Calculated properties

According to GGA-PBEsol, cubic CoCuAl2 in Fm-3m, cubic has a ΘD (elastic) of 494.2 K.